Calculated properties

[DFT-r2SCAN] NaAuIn3Sn (space group Cmcm): density = 7.64 g/cm³, energy above competing phases = 56 meV/atom, cohesive energy = 2.74 eV/atom, states at Fermi level = 0.26 per eV per atom
[r²SCAN+rVV10] Zr2S (space group Pnnm), (010) surface: surface energy = 1.74 J/m2
[DFT-r2SCAN] Ni10Pd5In5N3 (space group P4/mmm, #123): volume = 12.8 Å³/atom
[DFT-HSE06] Sr7ZnIr16O48 (space group P31m, #157): calculated band gap = 0.46 eV
[DFT-r2SCAN] Cs2LiTaS4 (space group C2, #5): volume = 32.8 Å³/atom
[DFT-HSE06] PbSbF7 (space group P-1, #2): calculated least direct gap = 5.61 eV
[DFT-r2SCAN] Lu2Hf2ZrC2N3 (space group I4/mmm, #139): volume = 12.7 Å³/atom
[r²SCAN+rVV10] MgBe3Te4 (space group Pmc2_1, #26): density = 4.68 g/cm³, energy above competing phases = 45 meV/atom, cohesive energy = 3.49 eV/atom
[DFT-r2SCAN] KTl3Cr2V2F12 (space group P-4m2, #115), (001)-oriented surface: ionization energy = 3.00 eV
[HSE06, as a correction to r²SCAN+rVV10] MoB6O12 (space group R-3), (3-1-21) surface (remark: a learned potential puts a cut that couldn't be used 0.11 J/m² lower): ionisation energy by HSE06 = 8.95 eV, electron affinity by HSE06 at the most stable face = 4.89 eV
[r²SCAN+rVV10] Mg8Hg3NbTe12 (space group P1, #1): volume = 33.8 Å³/atom
[r²SCAN+rVV10] Y5GaTe4 (space group P-1): density = 5.97 g/cm³, energy above competing phases = -6 meV/atom, cohesive energy = 4.95 eV/atom, states at Fermi level = 0.37 per eV per atom
[r²SCAN+rVV10] RaBi2Te4 (space group R-3m, #166): volume = 38.0 Å³/atom
[the study of doping limits (r²SCAN+rVV10, against HSE06's band edges)] Cs2ZnSnS4 (space group Fddd): p-type doping limit above the valence-band top = 0.76 eV, n-type doping limit below the conduction-band bottom = 1.00 eV
[DFT-HSE06] LiMg2Zn3Be3ScSe10 (space group Pm, #6): calculated band gap = 2.53 eV
[r²SCAN+U] Mg13Ni4VO18 (space group C2/m, #12): bulk modulus = 177 GPa
[r²SCAN with spin-orbit coupling] Ga2Te3 (space group Imm2): spin splitting at the conduction edge in r2SCAN = 33 meV, valley splitting of the valence edge in r2SCAN = 0.000 meV
[DFT-r2SCAN] Ti2Ir3Al (space group P-3m1, #164): largest atomic moment = 0.53 μB, magnetisation = 0.23 T, size of the spin polarisation at Fermi level = 76 %, lead of parallel spins over the best other order = 22 meV per magnetic atom
[DFT (LDA)] ZrNi4As2 (space group P4_2/mnm, #136), (210)-oriented surface, without spin polarization: work function = 4.54 eV
[RPBE] Ni3Pt2Ag2 (space group R-3m, #166), (0001)-oriented surface, slab: large: adsorption energy of O by RPBE = 2.46 eV, adsorption energy of OOH by RPBE = 4.40 eV, adsorption energy of O less that of OOH by RPBE = -1.94 eV
[r²SCAN+rVV10] SnC2O4 (space group C2/c, #15): formation energy = -1.26 eV/atom
[DFT-HSE06] SrAgCuGeS4 (space group I-4, #82): calculated least direct gap = 2.08 eV, calculated band gap with spin-orbit coupling = 1.86 eV
[HSE06 (on a learned potential's structures, which DFT didn't relax again where its forces were small, with any size correction from that potential's own relaxations, and in HSE06's lattice)] 3C-SiC (space group F-43m, #216), ion: Cu, by: interstitial, directions: 1: migration barrier for interstitial Cu along the easiest path, by HSE06 = 1.62 eV
[DFT-r2SCAN] Cd7Te6S (space group R3m, #160), (11-20)-oriented surface: ionization energy = 5.59 eV